crystal; space group; system; theory; vacuum work function [eV]
Ca2Au2Zn; -; (100) film, about 11 Å thick (on the ordered crystal's own axes), with Ba for the outermost Ca; r2SCAN; 2.17
Ba₂SrAg; Pnma; (010)-oriented surface, slab thickness = 11.1 Å; PBEsol; 2.33